DFT results

SrWN3 [P1, triclinic], (001) surface; r²SCAN; surface energy: 0.80 J/m²
GaSiO3 [P-31m, trigonal], (10-11) surface; r²SCAN+rVV10; surface energy: 1.38 J/m²
Na2OsO4 [P-62m, hexagonal], (21-30) surface; r²SCAN+rVV10 (remark: may be polar); surface energy: 0.67 J/m²
Mn5SiB2 [I4/mcm, tetragonal], (112) surface; r²SCAN; surface energy: 2.24 J/m²
Li2Te [P63/mmc, hexagonal], (10-11) surface; r²SCAN; surface energy: 0.15 J/m²
Fe4Ni [I4/m, tetragonal], (210) surface; r²SCAN; surface energy: 2.51 J/m²
LaBiF6 [Amm2, orthorhombic], (100) surface; r²SCAN+rVV10; surface energy: 0.67 J/m²
TlSeS [C2, monoclinic], (001) surface; r²SCAN+rVV10; surface energy: 0.28 J/m²
ilmenite-type CoTiO3, (0001) surface; r²SCAN; surface energy: 0.95 J/m²
Sc2V4O9 [P-3c1, trigonal], (01-12) surface; r²SCAN; surface energy: 1.27 J/m²
Li2TiTeO6 [Pnn2], (102) surface; r²SCAN (remark: may be polar); surface energy: 1.16 J/m²
K2TeCl6 [P21/c, monoclinic], (100) surface; r²SCAN+rVV10; surface energy: 0.17 J/m²
TbMn2Ge2 [I4/mmm, tetragonal], (104) surface; r²SCAN; surface energy: 1.21 J/m²
La2TiN3 [Cmcm, orthorhombic], (111) surface; r²SCAN (remark: perhaps lowered by a distortion); surface energy: 0.88 J/m²
Zr2IrAl3 [R-3m, rhombohedral], (01-12) surface; r²SCAN; surface energy: 2.07 J/m²
Y3GeN2 [P63/mmc, hexagonal], (20-21) surface; r²SCAN+rVV10; surface energy: 1.46 J/m²
InO(OH) [Pmn21, orthorhombic], (010) surface; r²SCAN; surface energy: 0.86 J/m²
LaV3O9 [C2221, orthorhombic], (310) surface; r²SCAN; surface energy: 0.52 J/m²
LiCaGe2 [Pnma, orthorhombic], (101) surface; r²SCAN; surface energy: 0.73 J/m²
Li5Hf3Se8 [R-3m, rhombohedral], (01-12) surface; r²SCAN+rVV10; surface energy: 0.60 J/m²
TlAl(CO3)2 [R-3], (0001) surface; r²SCAN; surface energy: 0.17 J/m²
BaSrCa2Si2O8 [P-3, trigonal], (0001) surface; r²SCAN (remark: perhaps lowered by a distortion); surface energy: 0.79 J/m²
211 MAX phase Ta2AlC, (10-10) surface; r²SCAN; surface energy: 2.25 J/m²
PrAsTe [Pnma, orthorhombic], (101) surface; r²SCAN; surface energy: 0.68 J/m²